DFT results

We ran HSE06 (relaxed in HSE06) on Cl_i defect in amorphous In-Zn oxide, cation ratio In:Zn = 1:3 (mean over sites, Fermi level at the conduction band minimum, against ½Cl2) (remark: a learned potential made the glass; not checked against measurements) and found that its formation energy (charge -1) is -0.22 eV. We ran DFT-PBEsol on Ba-doped m-Hf0.5Zr0.5O2 (P21/c), 6.25 cat% Ba, with 3.12% compensating O vacancies (coherent with the (001) plane of the polar phase at +2% biaxial strain, in its own most stable orientation, one SQS supercell (Hf15Zr15Ba2O62)) (remark: not checked against measurements) and found that its mean static permittivity (at fixed strain) is 19.7, its static permittivity normal to the film (at fixed strain, with its long axis in the film's plane and its twofold axis in the film's plane) is 21.8, its mean optical permittivity is 5.06, its lowest principal static permittivity (at fixed strain) is 16.9, its middle principal static permittivity (at fixed strain) is 20.3 and its highest principal static permittivity (at fixed strain) is 21.9.